ordered Zn₀.₅Hg₀.₅S (space group Pmn2₁), +1.5% equibiaxial strain in (001) by TASK -> calculated VBM–CBM gap 1.75 eV
HgGa₂S₂Se₂ (space group C2), under 2 GPa pressure by HSE06 -> calculated VBM–CBM gap 2.24 eV